{"compound": "BaCaZnBi₂(100) surface", "space_group": "Cmc2₁", "system": "film thickness 4.8 Å", "method": "r²SCAN+SOC", "remark": "doubtful: it includes the strain energy of another functional's geometry", "surface energy [J/m^2]": 0.60}
{"compound": "Ir₂PtNiAl₄(110) surface", "space_group": "P4mm", "system": "film thickness 6.2 Å", "method": "DFT-PBEsol", "density of states N(E) averaged over approximately EF ± 0.2 eV [states/eV per atom]": 0.530}
{"compound": "Sc5HfN4", "system": "(100) film, about 13 Å thick (on the ordered crystal's own axes)", "method": "v2-sregTM", "workfunction [eV]": 2.76}
{"compound": "SrPd₂Ga", "space_group": "Pmmn", "method": "PET-OMat-S (machine-learned potential)", "volume per atom [Å^3/atom]": 22.6}